DFT results

hybrid DFT (HSE06) predicts that S incorporated on the O sublattice (SO) in magnesia (charge +1, spin 1/2, about D2h symmetry) has an integrated spin density summed over all Mg sites of 0.03 electrons, an integrated spin density summed over all O sites of 0.49 electrons and an integrated spin density summed over all S sites of 0.48 electrons.